Calculated properties

formula  symmetry  case  functional  local magnetic moment on Al [μ_B]
cobalt metal  Fm-3m  foreign Al atom on the (111) crystal face, substitutional Al in the topmost Co layer midway between close-packed steps (type B, triangular microfacet), Al–Al spacing 7.3 Å in the step direction, unreconstructed vicinal (332) with 11.3 Å terraces  RPBE on rescaled PBEsol geometries  0.1